Computed values

BP, doped with 10^20.05 cm⁻³ C, grown at 1100 °C with anion share 0.5 by our DFT code (r2SCAN) → log10 p (cm^-3) 17.74, acceptor level measured from the valence-band edge 0.0638 eV, common logarithm of the solubility per cubic centimeter 16.97, supersaturation in energy terms 0.846 eV
zinc-doped GaP with a dopant concentration of 10^17.7 cm⁻³, annealed at 475 °C after growth at 475 °C, an anion share of 0.55 and a hydrogen partial pressure of 10^−1 bar by HSE (33% exact exchange) defect energies in mass action → log10 p (cm^-3) 17.61, supersaturation in energy terms -0.00345 eV
SnSe containing 10^18.68 Na atoms/cm³, grown at 340 °C and anion richness 1 (0 = anion-poor, 1 = anion-rich) by VASP (PBEsol with hybrid band edges) → log10 p (cm^-3) 18.70, log10 of the compensating charge concentration in cm⁻³ 12.01, supersaturation in energy terms -0.228 eV
GaP, doped with 10^17.7 cm⁻³ Be, grown at 1000 °C with anion share 0 by VASP (PBEsol with hybrid band edges) → log10 p (cm^-3) 17.64, log10 of the compensating charge concentration in cm⁻³ 13.79, common logarithm of the solubility per cubic centimeter 19.73, supersaturation in energy terms -0.774 eV
silicon-doped BAs with a dopant concentration of 10^19 cm⁻³, annealed at 1000 °C after growth at 1600 °C, an anion share of 1 and a hydrogen partial pressure of 10^−1 bar by our DFT code (r2SCAN) → log10 p (cm^-3) 19.00, acceptor level measured from the valence-band edge 0.0453 eV, log10 of the compensating charge concentration in cm⁻³ 15.74, common logarithm of the solubility per cubic centimeter 20.28, supersaturation in energy terms -0.687 eV
silicon doped with 10^18 boron atoms/cm³ and 10^19 carbon atoms/cm³ at a growth temperature of 1000 °C by VASP (PBEsol) → log10 p (cm^-3) 17.96, common logarithm of the solubility per cubic centimeter 19.91, supersaturation in energy terms 1.03 eV
AlAs with a GaAs content of 39% and beryllium doping of 10^18.5 cm⁻³, for a growth temperature of 720 °C and an anion share of 0.5 by HSE (33% exact exchange) defect energies in mass action → log10 p (cm^-3) 18.32, common logarithm of the solubility per cubic centimeter 18.92, supersaturation in energy terms -0.156 eV
aluminum-doped 4H-SiC with a doping concentration of 10^20.2 cm⁻³, grown at 2100 °C and anion share 1 by HSE06 defect energies in mass action → log10 p (cm^-3) 19.21, supersaturation in energy terms 0.00406 eV